Compound	Case	Method	Remark	Result
ZnF2(110)	ligand transfer F* + Si(CH3)4 → CH3* + SiF(CH3)3, which hands CH3 to a top Zn atom (originally bonded to 5 F), 1.65 nm² surface cell	r²SCAN+rVV10	-	C-Zn distance at the transition state (a bond that the reaction forms) 2.01 Å; Si-F distance at the transition state (a bond that the reaction forms) 2.06 Å; Si-C distance at the transition state (a bond that the reaction breaks) 2.51 Å; F-Zn distance at the transition state (a bond that the reaction breaks, shorter of two) 2.13 Å; F-Zn distance at the transition state (a bond that the reaction breaks, longer of two) 2.13 Å; lower bound on the transition state's imaginary frequency 177 cm-1
surface-fluorinated wurtzite ZnO(10-10), θ(F) = 11.9 nm⁻²	ligand transfer F* + Ga(CH3)3 → CH3* + GaF(CH3)2, which hands CH3 to a top Zn atom (originally bonded to 4 F and 1 O), 1.34 nm² surface cell	r²SCAN+rVV10	the surface is metastable, as it has a lower form	C-Zn distance at the transition state (a bond that the reaction forms) 2.01 Å; Ga-F distance at the transition state (a bond that the reaction forms) 1.94 Å; Ga-C distance at the transition state (a bond that the reaction breaks) 2.46 Å; F-Zn distance at the transition state (a bond that the reaction breaks, shorter of two) 1.96 Å; F-Zn distance at the transition state (a bond that the reaction breaks, longer of two) 2.40 Å; lower bound on the transition state's imaginary frequency 34 cm-1